Calculated properties

Q: What does r²SCAN+rVV10 give for the reaction O-H* + Mo(NtBu)2(NMe2)2 → O-Mo(NtBu)2(NMe2)* + HNMe2 (Mo(NtBu)2(NMe2)2 = bis(tert-butylimido)bis(dimethylamido)molybdenum) at a full inhibitor layer of trimethoxy(propyl)silane (bound by Si(nPr)(OMe)3 + H* → SiC5H13O2* + CH4O; 2.8 per nm²), less one molecule per cell, on amorphous SiO2 with 4.1 OH per nm² (1.45 nm² cell) (remark: one patch of a glass that a learned potential made; the slab has a lower form)?
A: The length of the reacting H–N bond in the transition-state structure is 1.08 angstrom, the length of the reacting Mo–O bond in the transition-state structure is 3.04 angstrom, the length of the reacting O–H bond in the transition-state structure is 1.51 angstrom and the length of the reacting Mo–N bond in the transition-state structure is 2.15 angstrom.

Q: What does r²SCAN+rVV10 give for the reaction O-H* + HfCp(NMe2)3 → O-Hf(C5H5)(NMe2)2* + HNMe2 (HfCp(NMe2)3 = (cyclopentadienyl)tris(dimethylamido)hafnium) at a full inhibitor layer of methanesulfonic acid (bound by MeSO3H + OH* → CH3SO3* + H2O; 4.2 per nm²), less one molecule per cell, on amorphous HfO2 with 6.7 OH per 100 Å² of surface (lateral cell area: 1.19 nm²) (remark: a spectator ligand has slipped on or left its metal; an unconfirmed saddle; one patch of a glass that a learned potential made; the reference layer relaxed to a lower form)?
A: The length of the reacting H–N bond in the transition-state structure is 1.03 angstrom, the length of the reacting Hf–O bond in the transition-state structure is 2.55 angstrom, the length of the reacting O–H bond in the transition-state structure is 1.73 angstrom and the length of the reacting Hf–N bond in the transition-state structure is 2.34 angstrom.

Q: What does r²SCAN+rVV10 give for the reaction O-H* + Mo(NtBu)2(NMe2)2 → O-Mo(NtBu)2(NMe2)* + HNMe2 (Mo(NtBu)2(NMe2)2 = bis(tert-butylimido)bis(dimethylamido)molybdenum) at a full inhibitor layer of ethanol (bound by EtOH + OH* → C2H5O* + H2O; 5.4 per nm²) on amorphous Al2O3 with 7.2 OH per 100 Å² of surface (lateral cell area: 1.11 nm²) (remark: a surface atom is drawn up, over an unknown barrier; an unconfirmed saddle; one patch of a glass that a learned potential made; the slab has a lower form)?
A: The length of the reacting H–N bond in the transition-state structure is 1.37 angstrom, the length of the reacting Mo–O bond in the transition-state structure is 2.45 angstrom, the length of the reacting O–H bond in the transition-state structure is 1.12 angstrom and the length of the reacting Mo–N bond in the transition-state structure is 2.18 angstrom.

Task: estimate the r²SCAN+rVV10 result for the reaction [C5H6O2]H* + Hf(NEtMe)4 → [C5H6O2]Hf(NEtMe)3* + HNEtMe (Hf(NEtMe)4 = tetrakis(ethylmethylamido)hafnium) at a full inhibitor layer of acetylacetone (enol) (bound by Hacac → C5H7O2* + ½ H2; 2.5 per nm²), less one molecule per cell, on bare Ru(0001) surface (lateral cell area: 1.57 nm²).
Answer: length of the reacting H–N bond in the transition-state structure 1.52 angstrom, length of the reacting Hf–O bond in the transition-state structure 3.82 angstrom, length of the reacting O–H bond in the transition-state structure 1.08 angstrom and length of the reacting Hf–N bond in the transition-state structure 2.15 angstrom

Task: estimate the r²SCAN+rVV10 result for the reaction N-H* + Hf(NMe2)4 → N-Hf(NMe2)3* + HNMe2 (Hf(NMe2)4 = tetrakis(dimethylamido)hafnium) at a full inhibitor layer of (dimethylamino)trimethylsilane (bound by SiMe3(NMe2) + H* → SiC3H9* + C2H7N; 2.0 per nm²), less one molecule per cell, on β-Si3N4(0001) surface with OH and NH densities of 6.0 and 6.0 nm⁻², respectively (lateral cell area: 1.50 nm²) (remark: an unconfirmed saddle; other bonds change too; the slab has a lower form).
Answer: shorter active H-N distance in the transition state 1.30 angstrom, transition-state H-N distance of the reacting pairs, longer of the two 1.39 angstrom, shorter active Hf-N distance in the transition state 2.23 angstrom and transition-state Hf-N distance of the reacting pairs, longer of the two 3.83 angstrom

Task: estimate the r²SCAN+rVV10 result for the reaction O-H* + Hf(NMe2)4 → O-Hf(NMe2)3* + HNMe2 (Hf(NMe2)4 = tetrakis(dimethylamido)hafnium) at a full inhibitor layer of acetylacetone (enol) (bound by Hacac + OH* → C5H7O2* + H2O; 2.0 per nm²) on amorphous TiO2 with 4.1 OH per 100 Å² of surface (lateral cell area: 1.46 nm²) (remark: one patch of a glass that a learned potential made).
Answer: length of the reacting H–N bond in the transition-state structure 1.48 angstrom, length of the reacting Hf–O bond in the transition-state structure 2.22 angstrom, length of the reacting O–H bond in the transition-state structure 1.07 angstrom and length of the reacting Hf–N bond in the transition-state structure 2.35 angstrom